First-principles data

Crystal, Space group, Case, Method, Strain component in the direction normal to (0001) [%]
Ta2NbW2C5, R-3m, +3% biaxial strain in the (0001) plane, DFT-PBEsol, -2.377
Mg2Zn2SSe3, P3m1, -1% biaxial strain in the (0001) plane, DFT-PBEsol, 0.773